Computed values

r2SCAN predicts that Pd$_{9}$Si$_{2}$Sb in P4/mmm has a nearest-neighbour Pd–Pd distance of 2.70 Å, a NN Pd–Si separation of 2.70 Å and a NN Pd–Sb separation of 2.77 Å.

r2SCAN+U gives CoGaAlO$_{4}$ in P4$_{1}$ a NN Ga–O separation of 1.86 Å, a NN Al–O separation of 1.90 Å and a NN Co–O separation of 2.05 Å.

r2SCAN predicts that Sr$_{3}$Ir$_{2}$Zn$_{4}$ in C2/m has a NN Ir–Zn separation of 2.45 Å and a NN Sr–Zn separation of 3.11 Å.

r2SCAN predicts that LaRhO$_{3}$ (lanthanum rhodate) in Cmcm has a NN Rh–O separation of 2.05 Å and a NN La–O separation of 2.39 Å.

r2SCAN predicts that CsCl-type TmAu has a NN Tm–Au separation of 3.05 Å.

r2SCAN gives RbCuS4 in P212121 a nearest-neighbour S–S distance of 2.05 Å, a NN Cu–S separation of 2.28 Å and a NN Rb–S separation of 3.35 Å.

r2SCAN gives CeHgSbO in P4/nmm a NN Ce–O separation of 2.42 Å and a NN Hg–Sb separation of 2.94 Å.

r2SCAN predicts that CsRu(PO$_{4}$)$_{2}$ in R-3 has a NN P–O separation of 1.48 Å, a NN Ru–O separation of 1.93 Å and a NN Cs–O separation of 3.13 Å.

r2SCAN predicts that Ba$_{2}$Ni$_{2}$Sn$_{2}$N in C2/m has a NN Ni–N separation of 1.73 Å, a NN Ni–Sn separation of 2.58 Å and a NN Ba–N separation of 2.90 Å.

r2SCAN+rVV10 predicts that SrPd$_{2}$Bi in Pmmn has a NN Pd–Bi separation of 2.80 Å and a NN Sr–Pd separation of 3.03 Å.

r2SCAN predicts that GdPd$_{3}$As$_{2}$ in C2/m has a NN Pd–As separation of 2.40 Å, a NN Gd–As separation of 3.08 Å and a NN Gd–Pd separation of 3.12 Å.

r2SCAN+U gives YBiFe$_{2}$O$_{6}$ in R3 a NN Fe–O separation of 1.95 Å, a NN Y–O separation of 2.28 Å and a NN Bi–O separation of 2.35 Å.

r2SCAN+rVV10 gives Zr$_{2}$AsSe$_{6}$ in C2/m a NN As–Se separation of 2.65 Å and a NN Zr–Se separation of 2.66 Å.

r2SCAN predicts that BaLaNpO6 in P-31c has a NN Np–O separation of 2.02 Å, a NN La–O separation of 2.41 Å and a NN Ba–O separation of 2.73 Å.

r2SCAN+rVV10 predicts that AgBrCl6 in P-1 has a nearest-neighbour Cl–Cl distance of 2.05 Å, a NN Br–Cl separation of 2.37 Å and a NN Ag–Cl separation of 2.56 Å.

r2SCAN+U gives Rb$_{2}$Mn$_{2}$(SO$_{4}$)$_{3}$ in P2$_{1}$3 a NN S–O separation of 1.47 Å, a NN Mn–O separation of 2.15 Å and a NN Rb–O separation of 2.96 Å.

r2SCAN+rVV10 gives C$_{12}$H$_{11}$NO$_{4}$ in P-1 a NN C–H separation of 1.08 Å, a NN C–O separation of 1.22 Å, a NN C–N separation of 1.37 Å and a nearest-neighbour C–C distance of 1.38 Å.

r2SCAN gives Y$_{4}$CoIr in C2/c a NN Y–Co separation of 2.81 Å and a NN Y–Ir separation of 2.84 Å.

r2SCAN gives AcMgPuO$_{6}$ in P312 a NN Pu–O separation of 2.00 Å, a NN Mg–O separation of 2.09 Å and a NN Ac–O separation of 2.53 Å.

r2SCAN predicts that NaLiTlF$_{5}$ in C2/c has a NN Li–F separation of 1.85 Å, a NN Tl–F separation of 2.15 Å and a NN Na–F separation of 2.30 Å.

r2SCAN gives Hf3CPN in P-3m1 a NN Hf–C separation of 2.27 Å, a NN Hf–N separation of 2.30 Å and a NN Hf–P separation of 2.58 Å.

r2SCAN predicts that CuIn$_{2}$PS$_{2}$ in I-4m2 has a NN Cu–S separation of 2.33 Å, a NN In–S separation of 2.51 Å and a NN In–P separation of 2.53 Å.

r2SCAN gives LaAuGa$_{3}$ in I4mm a NN Au–Ga separation of 2.51 Å and a NN La–Ga separation of 3.26 Å.

r2SCAN+rVV10 predicts that K$_{2}$TlInSe$_{4}$ in I-4 has a NN In–Se separation of 2.58 Å, a NN Tl–Se separation of 2.66 Å and a NN K–Se separation of 3.24 Å.